Computed values

formula  symmetry  system  method  work function [eV]
hexagonal CaAgBi (10-10)  No. 186  AgBi-terminated, with 2 Ca beneath  r2SCAN+rVV10  4.1
η-carbide-type Ti4Ir2O (111)  -  TiO3-terminated, with 3 Ti beneath  r²SCAN  3.1
rhombohedral Ti2S3 (0001)  No. 148  Ti-terminated, with 3 S beneath  r²SCAN  2.5
orthorhombic Sr2In3Bi3 (001)  No. 47  InBi-terminated, with In beneath  r2SCAN+rVV10  4.4